Computed values

- Cu5Ga [Cmmm]: DFT-PBEsol near-Fermi-level density of states (DOS, window half-width ≈ 0.2 eV) 0.319 states/eV per atom
- TaNbRu4Rh2 [P4/mmm]: HSE12s near-Fermi-level density of states (DOS, window half-width ≈ 0.2 eV) 0.788 states/eV per atom